{"compound": "OH-terminated amorphous HfO2 (6.7 OH nm⁻²)", "system": "reaction [C3H4F3S]* + HfCl4 → Cl* + [C3H4F3S]HfCl3 at a full inhibitor layer of CF3C2H4SH (bound by CF3C2H4SH + OH* → C3H4SF3* + H2O; 3.3 per nm²), less one molecule per cell,, 1.19 nm² cell, gas at 10 Pa", "method": "transition-state theory on HSE06-D3(BJ)//r2SCAN+rVV10", "remark": "not checked against measurements; from a constrained structure, not a true saddle; in the adsorbed product the ligand only bridges to the surface; one patch of a glass that a learned potential made; the constraint may raise the top; the products lie above the transition state; with estimated vibrations", "log10(r_net / s⁻¹) per site at 150 °C, competing reactions neglected": -8.7, "log10(r_net / s⁻¹) per site at 250 °C, competing reactions neglected": -4.4, "log10(r_net / s⁻¹) per site at 350 °C, competing reactions neglected": -1.7}